Simulation summary

Buckingham (force field) gives rutile titania in P4₂/mnm (+1.5% shear strain between [100] and [001]) an energy relative to the unstrained cell of 0.873 meV/atom and a shear stress of 1.841 GPa. PBE+D3(BJ) predicts that Mo₃WS₅Se₃ in P3m1 (-1.6% biaxial strain in the (0001) plane) has an energy relative to the unstrained cell of 8.203 meV/atom and a mean in-plane stress, positive in tension of -4.465 GPa. SevenNet-0 (machine-learned potential) predicts that NaLaHf2O6 in I-42m (+2% biaxial strain in the (110) plane, other dimensions held) has an energy relative to the unstrained cell of 12.84 meV/atom and a mean in-plane stress, positive in tension of 7.314 GPa. Vashishta (force field) gives SiO2 in Fd-3m (+1.2% uniaxial strain along [111]) an energy relative to the unstrained cell of 0.589 meV/atom and a uniaxial stress, positive in tension of 0.908 GPa. DFT-PBEsol gives LaYAl2S6 in R32 (-2.4% biaxial strain in the (0001) plane) an energy relative to the unstrained cell of 13.17 meV/atom and a mean in-plane stress, positive in tension of -4.564 GPa. PET-OMat-S (machine-learned potential) gives Pb₆OTe₅ in C2/m (-1.2% biaxial strain in the (001) plane) an energy relative to the unstrained cell of 1.199 meV/atom and a mean in-plane stress, positive in tension of -0.479 GPa. PET-OMat-S (machine-learned potential) gives 4H-SiC in P63mc (-0.8% uniaxial strain along [0001]) an energy relative to the unstrained cell of 1.137 meV/atom and a uniaxial stress, positive in tension of -4.329 GPa. DFT-r2SCAN predicts that cubic CuTi₂S₄ (+2% biaxial strain in the (001) plane) has an energy relative to the unstrained cell of 5.836 meV/atom and a mean in-plane stress, positive in tension of 2.665 GPa. DFT-r2SCAN predicts that MgZn₄O₅ in C2/m (+2.25% uniaxial strain along [001], other dimensions held) has an energy relative to the unstrained cell of 4.887 meV/atom and a uniaxial stress, positive in tension of 7.153 GPa. DFT-PBE gives strontium titanium oxide (SrTiO₃) in P4mm (+1.6% biaxial strain in the (001) plane) (remark: doubtful: it includes the strain energy of another functional's geometry) an energy relative to the unstrained cell of -2.737 meV/atom. MACE-MPA-0 (machine-learned potential) gives Ga₄C in R-3m (-1% biaxial strain in the (0001) plane) an energy relative to the unstrained cell of 0.741 meV/atom and a mean in-plane stress, positive in tension of -0.614 GPa. DFT-PBEsol gives Ga₅AlN₄As₂ in P3m1 (+1.5% shear strain between [0001] and [1-100]) an energy relative to the unstrained cell of 0.410 meV/atom and a shear stress of 0.628 GPa. MACE-MPA-0 (machine-learned potential) gives HfTaNbN₃ in Cm (+3.38% shear strain between [001] and [010]) an energy relative to the unstrained cell of 6.607 meV/atom and a shear stress of 5.653 GPa. DFT-PBE gives In2Hf2O7 in C2/m (+0.75% shear strain between [010] and [100]) an energy relative to the unstrained cell of 0.093 meV/atom and a shear stress of 0.228 GPa. PET-OMat-S (machine-learned potential) predicts that Ti₂CrCN₂ in P-3m1 (-0.75% biaxial strain in the (11-20) plane) has an energy relative to the unstrained cell of 1.745 meV/atom and a mean in-plane stress, positive in tension of -3.933 GPa. SevenNet-0 (machine-learned potential) predicts that TaMoCuAl₅ in P4/mmm (-1% biaxial strain in the (001) plane) has an energy relative to the unstrained cell of 1.918 meV/atom and a mean in-plane stress, positive in tension of -2.060 GPa.